Computed values

Calculations on solid Ru(C5H4SiMe3)2 (C5H4SiMe3 has SMILES C[Si](C)(C)c1cc[cH-]c1) (hypothetical P21/c molecular crystal with 2 formula units in the primitive cell, packing taken from the Fe analog) with r²SCAN-D4//rev-vdW-DF2 (remark: the same calculation in rev-vdW-DF2 missed its lab check on differences between like compounds) yield an electronic sublimation energy (no vibrational corrections) of 111.7 kJ mol⁻¹, a ΔH_sub(298 K) estimated as ΔE_static − 2RT of 106.7 kJ mol⁻¹ and a van der Waals (D4) contribution to the static-lattice sublimation energy of 80.1 kJ mol⁻¹.
Calculations on a neutral vacant Mo site in MoC (space group P-6m2) with r2SCAN meta-GGA (remark: not checked against measurements) yield a formation energy relative to bulk Mo of 5.99 eV.
With rev-vdW-DF2, we obtain for Al(CH3)F2/CoAl(110) with mixed Al/Co termination (remark: this method missed its lab check; some starts fell apart, so it may be short-lived) an adsorption energy (negative values indicate binding) of -1.67 eV and a formation energy relative to Al(s), CH4(g), HF(g) and H2(g) of -3.73 eV.
With PBEsol ΔSCF on r²SCAN geometries, we obtain for a Si atom (bonded to 2 O at 1.66 to 1.73 Å and 3 Mo at 2.38 to 2.97 Å; 2.0 Å into the amorphous SiO2 from the electrode's outer plane) in a stack of Mo(110)/a-SiO2/Mo(110) stack with 1.8 extra O atoms per nm² (remark: atoms' shifts narrowly missed their lab check; one small model of the interface; the stack has a lower, rebuilt form; the shift's zero is unsure by a few tenths of an eV; the frozen core made Si's shifts 12% too large in test molecules) a Si 2p core-electron binding energy shift (ΔCEBE), zeroed at the mean for amorphous SiO2 lying 3 to 5.5 Å from the metal of -2.48 eV, an initial-state part of the Si 2p XPS chemical shift, measured from the mean peak position 3–5.5 Å away from the metal in the amorphous SiO2 of -0.50 eV and a screening contribution to the Si 2p binding energy shift relative to the average at 3–5.5 Å from the metal in amorphous SiO2 of -1.98 eV.
Calculations on an N atom (bonded to O, and to 2 Ni and Al of the surface) of intact adsorbed NO on bare NiAl(110) surface (coverage = 1.08/nm2) with PBEsol ΔSCF on r²SCAN+rVV10 geometries (remark: its lab check passed, but had no case like this) yield a N 1s binding energy (referenced to the Fermi level, calibrated to one measured line) of 398.77 eV.
Calculations on *OBO → *BO + *O over Ru(10-15) with optB88-vdW//rev-vdW-DF2 (remark: the same calculation in rev-vdW-DF2 missed its lab check) yield a barrier height from the adsorbed reactant to the transition state of 1.13 eV.
With a mean-field microkinetic model on r²SCAN+rVV10//rev-vdW-DF2 (worse than guessing on published processes), we obtain for thermal atomic layer deposition of NbSi2 from Nb(CH3)3Cl2 followed by SiH2I2 on the Si-terminated NbSi2(10-12) surface (doses: 10 Pa for 2 s then 100 Pa for 10 s, with 5 s purges) (remark: this model missed its lab check; the model has no sink for the precursor's carbon, so any that stays limits growth; some by-products' volatility is assumed; saturation is unsure, as dense layers rebuild the surface) an ALD window start temperature (temperature scan 50 to 400 °C) of 250 °C.
With ωB97M-V/SMD//B3LYP-D4 with 12 explicit outer waters, we obtain for the aqueous equilibrium [Au(H2O)4]³⁺ + C2O4²⁻ ⇌ [Au(C2O4)(H2O)2]⁺ + 2 H2O (ligand, in any protonation state: oxalate) (remark: this method missed its lab check; the method's mean absolute error on like measurements is 1.8 log units) a lg K for complex formation at 25 °C of 12.6 and a ΔrG° at 25 °C of -72.0 kJ mol⁻¹.
With DFT (PBEsol), we obtain for 3-atom Cu cluster on H-passivated Si(111) with one H per surface Si atom (lowest total energy among the structures sampled, no cluster-surface reaction) (remark: the same calculation in r2SCAN+rVV10 missed its lab check; an atom lies within the surface; includes the cost of raising sunken adatoms to the surface; rests on an intact structure that is metastable against reacting with the surface) an energy gain per atom on clustering of isolated adatoms (positive if clustering is favorable) of -0.08 eV and an energy to remove one atom from the cluster as an isolated adatom of 0.54 eV.
With r²SCAN-D4//ωB97X-D3(BJ), we obtain for the gas-phase dissociative ionization e⁻ + CuCp(OH2) → Cu(OH2)⁺ + Cp + 2 e⁻ (remark: not checked against measurements) a thermodynamic threshold (T = 0 K) of 9.51 eV.
Calculations on substitutional Be on the In site in ZnInGaO4 (space group R3m) with r²SCAN with HSE06 band edges + a polaron self-interaction correction (remark: a charge may not be stable; the host's gap may be too narrow; the carriers probably lie mostly on the host's atoms; this method missed its lab check) yield a (+/0) donor level above the valence band of 0.88 eV, a (+/0) donor level below the conduction band of 2.14 eV, a (0/-) acceptor level above the valence band of 0.90 eV and a (0/-) acceptor level below the conduction band of 2.13 eV.
With PBE0-D3(BJ)/SMD//B3LYP-D4, we obtain for the aqueous cleavage of the Si-N bond of Si(NH2)3-NH2 (a cluster model of silicon nitride) by HO2⁻ (keeping its O-O bond) (microsolvated by 3 extra waters, 1 mol/L etchant, associative route) (remark: this method missed its lab check; the change with temperature is unreliable; ωB97M-V's Si-N barriers are far below those from measured etch rates) a base-10 logarithm of the per-bond Eyring rate in s⁻¹ at 80 °C and an etchant concentration of 1 mol L⁻¹ of 4.1.
With HSE06 on r²SCAN geometries, we obtain for an O atom (bonded to 3 Ga; 3.73 Å from the defect) at interstitial H (charge +1; as a hydroxyl; nearest metals Ga at 2.5 Å, In at 2.6 Å, Zn at 2.7 Å, Ga at 2.9 Å and Ga at 3.3 Å) in amorphous In-Ga-Zn oxide (In:Ga:Zn = 1:3:2) (remark: such values missed their lab check; a learned potential made the glass) a ¹⁷O quadrupolar coupling constant C_Q of 5.23 MHz.
With r2SCAN meta-GGA, we obtain for O vacancy near the amorphous SiO2/amorphous InGaZnO4 interface (2-coordinated site (all Si) in amorphous SiO2, 4.3 Å away from interface 2) (remark: one site in one model; includes a wider rearrangement of the stack; not converged with the cell's size; the same calculation in HSE06 missed its lab check) an effective correlation energy U_eff at charge state +1 of -3.11 eV.
With PBEsol on r²SCAN+rVV10 geometries, we obtain for La_Hf–V_O complex at the 180° (010) domain wall in orthorhombic Pca2_1 HfO2 (with tetragonal displacements inverted across the wall and no slip of the polar layers, giving local Pbca order, defect associate of charge +1 occupying (0, 0, 0) and (0.25, -0.25, -0.25) in reduced coordinates of the nonpolar parent, 3-fold oxygen site, 53 Å² of wall per associate, wall motion taking oxygen across the cation plane) (remark: not checked against measurements; the defect partly reverses its neighbours; the defect changes its form as the wall passes; a layer can be half reversed, so the wall's places are only nominal; the defect's form is only metastable; a lower path may be missing; a lower form on the path isn't counted; a well on the path isn't counted; uncorrected for its images' field, which can attract the wall) an activation energy for the domain wall to step through the defect (easier direction) of 0.989 eV and a domain-wall step barrier through the defect, harder direction of 1.221 eV.
With rev-vdW-DF2, we obtain for solid Sc(iPr-guan)3 (2 formula units per primitive cell of the P-1 molecular crystal) (remark: this method missed its lab check on differences between like compounds) a ZPE(gas) − ZPE(crystal) of -3.7 kJ mol⁻¹.
Calculations on substitutional Cd on the Si site in alpha-quartz SiO2 with r2SCAN meta-GGA yield a Q_Bader(Cd), q = -2 of 1.33 e.
With optB88-vdW//r²SCAN+rVV10, we obtain for the reaction HfCp(NMe2)3 → C11H22HfN3* + H* (by C-H scission; HfCp(NMe2)3 = (cyclopentadienyl)tris(dimethylamido)hafnium) at a full inhibitor layer of butanethiol (bound by BuSH → C4H9* + S* + ½ H2; 2.7 per nm²) on clean (110) surface of tungsten (1.48 nm² supercell) (remark: not checked against measurements; an unconfirmed saddle; the inhibitors move aside, over an unknown barrier) an ETS − E(separated reactants) of 0.42 eV, an activation barrier relative to the adsorbed state of 1.56 eV and a ΔETS = ETS(with inhibitor) − ETS(without inhibitor), best site on each surface of 2.95 eV.
Calculations on an In atom (bonded to 5 O at 2.06 to 2.22 Å) (the higher in coupling of 2 such) in am-In2O3 (undefected host, quenched structure no. 3) with HSE06 on r²SCAN geometries (remark: such values missed their lab check, which had only other elements; a learned potential made the glass) yield a QCC C_Q for In-115 of 345 MHz.
With LDA on r²SCAN+rVV10 geometries, we obtain for a free-standing (0001) film of 8 cation layers cut from layered hexagonal (P63/mmc) AlN (Miller indices referred to a 3.3 × 3.3 × 4.1 Å cell, clean surface) (remark: not checked against measurements) a surface formation energy (mean of both faces) of 1.11 J/m^2, an energy difference ΔE relative to the bulk P63mc wurtzite polymorph of 340.6 meV per cation, an energy of the crystal that it was cut from relative to the bulk wurtzite (P63mc) phase of 177.8 meV per cation and a vacuum-level difference ΔE_vac between the two sides (absolute value) of 0.00 eV.
With r2SCAN meta-GGA, we obtain for B interstitial at the (112) coherent twin boundary in Mo (space group Im-3m) (remark: not checked against measurements; may not be converged with the cell's size) a segregation energy at the lowest-energy site in the fault (negative = bound) of -1.325 eV.
With RPBE//r²SCAN+rVV10, we obtain for the removal of one surface atom as GeCl2(g) on bare buckled-dimer Ge(100), p(2×2) cell, following chlorine adsorption to 4.7 × 10¹⁴ cm⁻² (1.28 nm² surface cell) (remark: not checked against measurements; an upper bound) an energy cost of removal at the easiest site found, with any ligands abstracted from the surface of 1.90 eV.
Calculations on the insertion reaction GaF3 + SiF2 → Ga(SiF3)F2 in the gas phase with ωB97X-D3(BJ) yield a length of the reacting Ga–F bond in the first reactant of 1.73 angstrom, a Mayer bond index for the Ga-F bond that reacts in the first reactant of 1.06 and a net charge on the Ga atom in reactant 1 by Hirshfeld partitioning of 0.83 e.
Calculations on a substrate-free layer, 1.78 nm thick, parallel to the (0001) plane of Co (space group P63/mmc) (9-layer slab) with RPBE on rescaled PBEsol geometries yield a max. site magnetic moment of 1.76 Bohr magnetons, a lowest site magnetic moment (largest moment taken as positive) of 1.65 Bohr magnetons and a Σμ_i over all atoms in the 9-atom cell of 15.23 Bohr magnetons.
Calculations on interstitial C in monoclinic ZrO2 (space group P21/c) (in the lowest form on its migration path) with r2SCAN meta-GGA (remark: a rival form or path lies close; not checked against measurements) yield a lowest principal value of the force dipole tensor at defect charge q = +4, Fermi level at the top of the valence band (positive when it dilates the crystal) of 9.9 eV, an intermediate principal component of the defect elastic dipole in charge state +4, Fermi energy at the valence-band maximum, positive for a defect that expands the host of 12.7 eV and a largest principal value of the elastic dipole tensor in charge state +4 with the Fermi level at the VBM (positive for lattice expansion) of 25.3 eV.
With r²SCAN+rVV10, we obtain for the reaction B-N + NH3 → B-NH2 + H-N of one molecule with one B-N bond in amorphous SiBCN with 8% H (modelled as Si28B24N54C8H10) (at one 1.58 Å bond picked as typical, with the attacked B bonded to 3 N, and the leaving N to 3 B and 1 Si at angles of 103°, 106° and 136° to the bond, before the molecule comes) (remark: the glass is a bond-switching model) a q_Bader(attacked B) of 2.25 e and a net Bader charge on the departing N of -2.25 e.
With LAK + Boltzmann transport with a constant mean free path, we obtain for SnP (space group I4mm) (r2SCAN-optimized geometry) (remark: not checked against measurements) a transverse orbital magnetoresistance Δρ/ρ at Bλ = 100 T nm (averaged over three axes) of 0.26 %, a transverse orbital magnetoresistance Δρ/ρ at Bλ = 1000 T nm (averaged over three axes) of 12 %, an orbital magnetoresistance with field parallel to current (average of three axes, B times mean free path = 100 T nm) of 0.055 % and an orbital magnetoresistance with field parallel to current (average of three axes, B times mean free path = 1000 T nm) of 2.4 %.
Calculations on the transition state for gas-phase ligand exchange between RhCl(PF3)2 and SiH2Cl2 to give RhH(PF3)2 and SiHCl3 (elementary reaction 1 of 2 in the spin-singlet route) with ωB97X-D3(BJ) yield a magnitude of the imaginary wavenumber of 41 cm⁻¹, a bond length d_Rh–Si of the additional bond between the two reacting species of 2.81 angstrom, a Mayer bond order for the additional inter-reactant Rh-Si bond of 0.26 and a q_Hirshfeld (first reactant fragment) of -0.04 e.
With r²SCAN+rVV10, we obtain for the reaction O-H* + Ta(NMe2)5 → O-Ta(NMe2)4* + HNMe2 (first ligand exchange) on amorphous HfO2 surface with an OH density of 6.7 nm⁻² (1.19 nm² surface cell) (remark: one patch of a glass that a learned potential made) a zero-point energy correction to the transition-state energy relative to the separated reactants of -0.05 eV and a ΔZPE of reaction (separated reactants → separated products) of 0.00 eV.
With PBEsol on HSE06 geometries, we obtain for substitutional Sn on the Si site in beta-Si3N4 (space group P63/m) (charge -1, spin 1/2, about Cs symmetry, nucleus: Si with 4 N at 1.68 to 1.76 Å, 3.07 Å from the atom with the most spin, mean of 2 alike) (remark: this charge is never the stable one) a net unpaired spin inside the atomic Voronoi polyhedron of 0.005 electrons.
With scalar-relativistic r²SCAN, we obtain for an isolated pair of neutral S and Cr atoms (lowest electronic state found, head-on collision, by centre-of-mass energy) (remark: not checked against measurements) a distance of closest approach at 1 eV of 1.591 angstrom, a distance of closest approach at 3 eV of 1.525 angstrom, a distance of closest approach at 10 eV of 1.376 angstrom, a distance of closest approach at 30 eV of 1.167 angstrom, a distance of closest approach at 100 eV of 0.907 angstrom and a distance of closest approach at 300 eV of 0.693 angstrom.
With RPBE//rev-vdW-DF2, we obtain for *AlHCl2 → *AlHCl + *Cl over Ni(111) (remark: this method puts whole depositions too far uphill) a surface reaction energy ΔE, each adsorbate in its own cell of -0.10 eV.